Calculated properties

| Formula | Space group | System | Functional | Result |
|---|---|---|---|---|
| SrZn2P2 | P-3m1 | Ge substituting for P, 1 in 12 | PBEsol | unit-cell edge length a 4.047 angstrom; c 7.044 angstrom; average distance from the impurity site to the 4 nearest atoms 2.487 angstrom; volumetric strain based on volume per atom 0.752 % |
| TaHfC₂ (112̄0) | R3̄m | thickness t = 8.0 Å | SevenNet-0 (machine-learned potential) | specific surface energy 2.95 J/m^2 |